Simulation summary

[r²SCAN] iron carbide Fe₂C in Pbcm, No. 57, (010) surface plane, 9.7 Å thin film: mean density of states in a window of roughly ±0.2 eV centred on E_F = 0.534 states/eV per atom, spin polarization near the Fermi level = -30.72 %, largest atomic spin magnetic moment = 3.053 Bohr magnetons
[PBEsol] Cr₄Ga intermetallic in I4/m, No. 87, (100) surface plane, 9.5 Å thin film (remark: doubtful): γ_surf = 2.9 J m⁻²
[WC] Pd₂Ni intermetallic in Immm, No. 71: mean density of states in a window of roughly ±0.2 eV centred on E_F = 1.605 states/eV per atom, Fermi-surface average of v_F = 2.536 10⁵ m/s, spin polarization near the Fermi level = -76.99 %, largest atomic spin magnetic moment = 0.902 Bohr magnetons
[r2SCAN+D3(BJ)-ATM] Nb₅Mo₃ intermetallic in P4/mmm, No. 123, (110) surface plane, 6.8 Å thin film (remark: doubtful): mean density of states in a window of roughly ±0.2 eV centred on E_F = 0.959 states/eV per atom
[HSE06] C1 Hf1 N1 Nb1 in P3m1, No. 156, neutral V_C (next to 6 Nb), 32-atom cell, μ_i = μ_i(pure element) (remark: doubtful: it includes the strain energy of another functional's geometry): formation energy E_f = 1.1 eV
[GFN1-xTB (tight binding)] C4 Si3 Ta1 in Amm2, No. 38, neutral V_Ta, calculated in a cell of 32 atoms: mean density of states in a window of roughly ±0.4 eV centred on E_F = 0.272 states/eV per atom
[r²SCAN] yttrium palladium silicide YPd₅Si in P4/mmm, No. 123, Ni_Pd (12-fold site), 1 of 20 replaced: unit cell dimension a = 4.002 Å, unit-cell edge length c = 7.073 Å, average distance from the dopant site to its 12 nearest neighbors = 2.868 Å, ΔV_atom/V_atom = -0.769 %
[PBEsol] CdS in Cmc21: average electron effective mass = 0.11 m₀ [experiment: CdS (P63mc): electron mass 0.2 m_e (at Γ)]
[r²SCAN] Ag1 Br3 Cl1 Rb2 in Amm2, No. 38, neutral V_Ag, calculated in a cell of 28 atoms: mean density of states in a window of roughly ±0.4 eV centred on E_F = 0.463 states/eV per atom
[rVV10] ordered PtS₀.₆SeTe₀.₄ in P3m1, No. 156: incompressibility = 50 GPa
[rMS-RPBEl] scandium iridium antimonide Sc₆IrSb₂ in P31m, No. 157, neutral V_Sb, calculated in a cell of 27 atoms: mean density of states in a window of roughly ±0.4 eV centred on E_F = 1.071 states/eV per atom
[r²SCAN] Mg₅Sn₂ intermetallic in C2/c, No. 15, neutral V_Mg (11-fold site), 28-site supercell, μ_Mg at the Mg-rich limit: formation energy E_f = 0.2 eV